DFT results

ordered Ge0.125Si0.875 [#38] by DFT (LDA) -> E_f 0.01 eV per atom
BInNP [#187] by PET-OMAD-S+D3(BJ) (machine-learned potential) -> lowest zone-centre optic mode frequency (negative when imaginary) -89.03 cm⁻¹
L12 Cu3Pt, at 2.5 GPa by revTPSS -> average volume per atom 12.2 Å³ per atom
Bi6NaY [#123], -2% (001) biaxial strain by DFT-PBEsol -> strain perpendicular to the (001) plane 2.726 %